Computed values

According to PBEsol ΔSCF on r²SCAN+rVV10 geometries, a surface Mg atom (bonded to 3 O, and to C of the adsorbate; 0.5 Å above the adsorbate-free surface's top heavy atom) beside the adsorbed product of the step AlMe3 → AlMe2* + Me* on bare, unpassivated (100) MgO (coverage 0.71 per nm²) (remark: its lab check passed, but had no case like this; the product may have lower forms) has a XPS chemical shift of Mg 2p3/2 from the substrate component of -0.10 eV.